trigonal CdCrSTe [P3m1], (11-20)-oriented surface, 7.6 Å thick film / DFT-PBE (remark: doubtful: it includes the strain energy of another functional's geometry) / E_surf 0.15 J/m2
trigonal lead calcium fluoride PbCa2F6 [P-3m1], (10-10)-oriented surface, 13.7 Å thick film / DFT-PBEsol / E_surf 0.59 J/m2